Ti$_{2}$Pt$_{2}$SiGe (space group P-4m2, #115), +1.6% (001) biaxial strain; PBE (remark: doubtful); electron effective mass 0.53 m0
Mn2CoNi (space group Pmmm), -1.5% biaxial strain in the (001) plane, other dimensions held; PBEsol; net magnetization 0.00 Bohr magnetons per atom
SnF4 (space group I4/mmm), +1.6% biaxial strain in the (001) plane, other dimensions held; LDA; calculated minimum direct band gap 3.622 eV
Ce$_{2}$MnN$_{2}$Cl$_{2}$ (space group I4/mmm, #139); MACE-MPA-0 (machine-learned potential); formation enthalpy -1.54 eV per atom